DFT results

Task: estimate the PET-MAD-S 1.6 (machine-learned potential) result for InGaN2 [Pmc21].
Answer: enthalpy of formation -0.37 eV per atom

Task: estimate the DFT (r2SCAN) result for Mo₃CP₂ [R32].
Answer: enthalpy of formation -0.35 eV per atom

Q: What does SevenNet-l3i5+D3(BJ) (machine-learned potential) give for LiSO3F [C2/m]?
A: The enthalpy of formation is -1.87 eV per atom.

Q: What does MS2 give for the Y-Rh-Cd-Al compound Y₂RhCdAl₄ [Amm2] (remark: doubtful: it includes the strain energy of another functional's geometry)?
A: The enthalpy of formation is -0.59 eV per atom.

Task: estimate the PET-OMAD-S (machine-learned potential) result for the La-Zn-In-Ga compound LaZnInGa₂ [Imm2].
Answer: enthalpy of formation -0.42 eV per atom

Task: estimate the DFT-PBEsol result for the Mg-Ti-Rh-Al compound MgTiRhAl [F-43m].
Answer: enthalpy of formation -0.55 eV per atom

Q: What does hybrid DFT (HSE06) give for Ba3Bi2 [P-3m1]?
A: The enthalpy of formation is -1.10 eV per atom.

Task: estimate the BEEF-vdW result for the tantalum niobium vanadium nitride TaNbVN₃ [P-6].
Answer: enthalpy of formation -1.00 eV per atom

Task: estimate the DFT-PBEsol result for the ytterbium tungsten oxide YbWO₄ [Cmmm] (remark: doubtful).
Answer: enthalpy of formation -2.54 eV per atom

Q: What does r2SCAN+D3(BJ)-ATM give for the calcium cadmium oxide Ca₃CdO₄ [Cmmm]?
A: The enthalpy of formation is -2.79 eV per atom.

Task: estimate the PET-OMAD-S (machine-learned potential) result for ordered In₀.₂Sc₀.₂Ga₀.₂Al₀.₄N [Cm].
Answer: enthalpy of formation -1.02 eV per atom

Task: estimate the PET-OMat-S (machine-learned potential) result for the Ti-Mn-Tl-In compound Ti₆Mn₃TlIn₂ [Cmmm].
Answer: enthalpy of formation -0.20 eV per atom